First-principles data

Calculations on the point defect N_O in cassiterite (tin(IV) oxide) (1×10²⁰ cm⁻³ of defects in the -1 charge state, neglecting phonon-carrier scattering) with PBEsol (partly with r2SCAN force constants) + T-matrix and Boltzmann transport (remark: the same calculation in r2SCAN missed its lab check on dopants that give free carriers; the defect's scattering is probably a little low) yield a mean phonon-defect scattering rate (1.5 THz) of 0.084 ns⁻¹, a mean phonon-defect scattering rate (2 THz) of 0.35 ns⁻¹, a mean phonon-defect scattering rate (3 THz) of 21 ns⁻¹, a mean phonon-defect scattering rate (4 THz) of 23 ns⁻¹, a mean phonon-defect scattering rate (6 THz) of 34 ns⁻¹ and a mean phonon-defect scattering rate (8 THz) of 16 ns⁻¹.